Q: What does LAK on r2SCAN geometries give for a Zn atom (bonded to 4 O; 3.74 Å from the defect) at an O vacancy (charge 0; the missing O was bonded to 1 In and 2 Zn; nearest metals Zn at 1.4 Å, In at 1.7 Å, Zn at 1.8 Å, In at 3.2 Å and Zn at 3.5 Å) in amorphous phase of InGaZnO4 (270 K/ps quench) (remark: such values missed their lab check; a learned potential made the glass; the structure isn't a minimum in HSE06)?
A: The zinc-67 quadrupolar coupling C_Q is 22.4 MHz.

Task: estimate the LAK on r2SCAN geometries result for a Zn atom (bonded to 4 O; to 5 O without the defect; 2.69 Å from the defect) at interstitial H (charge -1; as a hydroxyl; nearest metals Zn at 2.3 Å, Ga at 2.4 Å, Zn at 2.7 Å, In at 2.8 Å and Ga at 2.8 Å) in In-Ga-Zn oxide (amorphous, 3:1:2 metal atomic ratio) (remark: such values missed their lab check; a learned potential made the glass; it may ionize in a larger cell; metals trap two of the electrons, and in HSE06 such forms are almost never as stable as charge +1; includes a lasting rearrangement of the glass).
Answer: zinc-67 quadrupolar coupling C_Q 20.1 MHz

Task: estimate the r2SCAN meta-GGA result for a Zn atom (bonded to 4 O; 3.78 Å from the defect) at an O vacancy holding one H (charge +1; as H on metal; the missing O was bonded to 1 In, 1 Ga and 1 Zn; nearest metals Zn at 1.7 Å, In at 2.1 Å, Ga at 2.5 Å, Ga at 3.0 Å and Zn at 3.6 Å) in In-Ga-Zn oxide (amorphous, 2:1:1 metal atomic ratio) (remark: such values missed their lab check; a learned potential made the glass; includes a lasting rearrangement of the glass).
Answer: zinc-67 quadrupolar coupling C_Q -20.1 MHz and EFG asymmetry parameter η 0.78

Task: estimate the HSE06 on r2SCAN geometries result for a Zn atom (bonded to 4 O; 3.91 Å from the defect) at interstitial H (charge -1; as a hydroxyl; nearest metals Ga at 2.4 Å, Zn at 2.6 Å, Zn at 2.8 Å, In at 2.9 Å and Ga at 3.0 Å) in In-Ga-Zn oxide (amorphous, 4:2:3 metal atomic ratio) (remark: such values missed their lab check; a learned potential made the glass; metals trap two of the electrons, and in HSE06 such forms are almost never as stable as charge +1).
Answer: zinc-67 quadrupolar coupling C_Q -14.2 MHz

Q: What does r2SCAN with semicore states give for a Zn atom (bonded to 4 O at 1.92 to 2.15 Å) in In-Ga-Zn oxide (amorphous, 1:3:2 metal atomic ratio) (quenched sample no. 1, free of defects) (remark: such values missed their lab check; a learned potential made the glass)?
A: The zinc-67 quadrupolar coupling C_Q is 21.9 MHz.

Task: estimate the HSE06 on r2SCAN geometries result for a Zn atom (bonded to 4 O; to 5 O without the defect; 3.17 Å from the defect) at an O vacancy holding two H (charge 0; as two H on metals; the missing O was bonded to 3 In and 1 Zn; nearest metals In at 2.0 Å, In at 2.5 Å, Zn at 2.5 Å, In at 2.7 Å and In at 2.8 Å) in In-Ga-Zn oxide (amorphous, 5:1:3 metal atomic ratio) (remark: such values missed their lab check; a learned potential made the glass; includes a lasting rearrangement of the glass).
Answer: zinc-67 quadrupolar coupling C_Q 26.4 MHz

Task: estimate the r2SCAN with semicore states result for a Zn atom (bonded to 5 O at 1.96 to 2.19 Å) in In-Ga-Zn oxide (amorphous, 5:1:6 metal atomic ratio) (quenched sample no. 2, free of defects) (remark: such values missed their lab check; a learned potential made the glass).
Answer: zinc-67 quadrupolar coupling C_Q -18.7 MHz

Q: What does r2SCAN meta-GGA give for a Zn atom (bonded to 4 O; 2.33 Å from the defect) at interstitial H (charge -1; as a hydroxyl; nearest metals In at 2.3 Å, Zn at 2.3 Å, In at 2.4 Å, In at 2.5 Å and In at 2.9 Å) in amorphous In-Zn mixed oxide with a molar In-to-Zn ratio of 2:1 (remark: such values missed their lab check; a learned potential made the glass; it may ionize in a larger cell; metals trap two of the electrons, and in HSE06 such forms are almost never as stable as charge +1; includes a lasting rearrangement of the glass)?
A: The zinc-67 quadrupolar coupling C_Q is 17.7 MHz and the EFG asymmetry parameter η is 0.45.

Task: estimate the r2SCAN meta-GGA result for a Zn atom (bonded to 4 O at 1.93 to 2.02 Å) in In-Ga-Zn oxide (amorphous, 1:3:6 metal atomic ratio) (quenched sample no. 4, free of defects) (remark: such values missed their lab check; a learned potential made the glass).
Answer: zinc-67 quadrupolar coupling C_Q 19.9 MHz and EFG asymmetry parameter η 0.74

Task: estimate the r2SCAN with semicore states result for a Zn atom (bonded to 4 O at 1.95 to 2.08 Å) in In-Ga-Zn oxide (amorphous, 1:1:2 metal atomic ratio) (quenched sample no. 6, free of defects) (remark: such values missed their lab check; a learned potential made the glass).
Answer: zinc-67 quadrupolar coupling C_Q 18.2 MHz

Task: estimate the LAK on r2SCAN geometries result for a Zn atom (bonded to 5 O; 3.53 Å from the defect) at interstitial H (charge -1; as a hydroxyl; nearest metals In at 2.3 Å, Zn at 2.4 Å, Zn at 2.5 Å, Zn at 2.5 Å and Zn at 2.6 Å) in amorphous In-Zn oxide (In:Zn = 1:5) (remark: such values missed their lab check; a learned potential made the glass; metals trap two of the electrons, and in HSE06 such forms are almost never as stable as charge +1; the sign means little, as η is near 1).
Answer: zinc-67 quadrupolar coupling C_Q 22.2 MHz

Q: What does HSE06 on r2SCAN geometries give for a Zn atom (bonded to 4 O at 1.90 to 2.08 Å) in amorphous Ga-Zn mixed oxide with a molar Ga-to-Zn ratio of 1:1 (quenched sample no. 2, free of defects) (remark: such values missed their lab check; a learned potential made the glass; the sign means little, as η is near 1)?
A: The zinc-67 quadrupolar coupling C_Q is -25.0 MHz.

Task: estimate the HSE06 on r2SCAN geometries result for a Zn atom (bonded to 4 O; 2.35 Å from the defect) at interstitial H (charge +1; as a hydroxyl; nearest metals Zn at 2.4 Å, Ga at 2.4 Å, In at 2.4 Å, Ga at 2.8 Å and In at 2.8 Å) in In-Ga-Zn oxide (amorphous, 1:2:1 metal atomic ratio) (remark: such values missed their lab check; a learned potential made the glass).
Answer: zinc-67 quadrupolar coupling C_Q -25.5 MHz

Task: estimate the LAK on r2SCAN geometries result for a Zn atom (bonded to 4 O; 2.79 Å from the defect) at interstitial H (charge +1; as a hydroxyl; nearest metals Zn at 2.5 Å, Zn at 2.6 Å, In at 2.6 Å, In at 2.6 Å and Zn at 2.8 Å) in amorphous In-Zn mixed oxide with a molar In-to-Zn ratio of 1:2 (remark: such values missed their lab check; a learned potential made the glass).
Answer: zinc-67 quadrupolar coupling C_Q -11.5 MHz

Q: What does LAK on r2SCAN geometries give for a Zn atom (bonded to 3 O and 1 H; to 4 O without the defect; 1.72 Å from the defect) at an O vacancy holding two H (charge 0; as two H on metals; the missing O was bonded to 1 In, 1 Ga and 2 Zn; nearest metals Zn at 2.0 Å, Zn at 2.0 Å, Ga at 2.5 Å, In at 2.8 Å and Zn at 3.1 Å) in In-Ga-Zn oxide (amorphous, 2:1:2 metal atomic ratio) (remark: such values missed their lab check; a learned potential made the glass; includes a lasting rearrangement of the glass)?
A: The zinc-67 quadrupolar coupling C_Q is -14.7 MHz.

Task: estimate the HSE06 on r2SCAN geometries result for a Zn atom (neighbours O at 2.04, 2.06, 2.17 and 2.21 Å; H at 1.65 Å; nearest metal Zn at 2.96 Å; 1.65 Å from the defect) at interstitial H (charge -1; as H on metal; nearest metals Zn at 1.7 Å, Zn at 1.8 Å, In at 2.8 Å, Zn at 2.9 Å and Zn at 3.1 Å) in amorphous In-Zn oxide (In:Zn = 1:1) (remark: such values missed their lab check; a learned potential made the glass; usually not the lowest form at this charge).
Answer: zinc-67 quadrupolar coupling C_Q -14.7 MHz and EFG asymmetry parameter η 0.76

Task: estimate the LAK on r2SCAN geometries result for a Zn atom (bonded to 4 O at 1.90 to 2.03 Å) (the higher in coupling of 2 such) in In-Ga-Zn oxide (amorphous, 1:1:4 metal atomic ratio) (quenched sample no. 3, free of defects) (remark: such values missed their lab check; a learned potential made the glass).
Answer: zinc-67 quadrupolar coupling C_Q 20.0 MHz

Task: estimate the LAK on r2SCAN geometries result for a Zn atom (bonded to 4 O; 3.63 Å from the defect) at an O vacancy (charge +2; the missing O was bonded to 4 In and 1 Zn; nearest metals Zn at 2.2 Å, In at 2.5 Å, In at 2.6 Å, In at 2.7 Å and In at 2.8 Å) in amorphous In-Zn mixed oxide with a molar In-to-Zn ratio of 5:1 (remark: such values missed their lab check; a learned potential made the glass).
Answer: zinc-67 quadrupolar coupling C_Q -18.5 MHz

Task: estimate the LAK on r2SCAN geometries result for a Zn atom (bonded to 4 O; 3.45 Å from the defect) at an O vacancy holding two H (charge 0; as two H on metals; the missing O was bonded to 4 Zn; nearest metals Zn at 1.7 Å, Zn at 1.8 Å, Zn at 2.8 Å, Zn at 2.9 Å and Zn at 3.7 Å) in amorphous Ga-Zn mixed oxide with a molar Ga-to-Zn ratio of 1:5 (remark: such values missed their lab check; a learned potential made the glass; the sign means little, as η is near 1).
Answer: zinc-67 quadrupolar coupling C_Q -6.8 MHz

Q: What does LAK on r2SCAN geometries give for a Zn atom (bonded to 4 O; 3.88 Å from the defect) at interstitial H (charge +1; as a hydroxyl; nearest metals Zn at 2.5 Å, Zn at 2.5 Å, Zn at 2.5 Å, Zn at 2.9 Å and Ga at 2.9 Å) in amorphous Ga-Zn mixed oxide with a molar Ga-to-Zn ratio of 1:2 (remark: such values missed their lab check; a learned potential made the glass)?
A: The zinc-67 quadrupolar coupling C_Q is 37.5 MHz.

Q: What does HSE06 on r2SCAN geometries give for a Zn atom (bonded to 4 O at 1.92 to 2.07 Å) (the 2nd highest in coupling of 3 such) in In-Ga-Zn oxide (amorphous, 2:1:3 metal atomic ratio) (quenched sample no. 2, free of defects) (remark: such values missed their lab check; a learned potential made the glass)?
A: The zinc-67 quadrupolar coupling C_Q is 20.4 MHz.